DFT results

PBE predicts that Al3GaB2As5P (Cm) has an energy of mixing ΔE_mix (reference states: GaAl3B2P6 and GaAl3B2As6, both in space group Cm) of 21.53 meV atom⁻¹.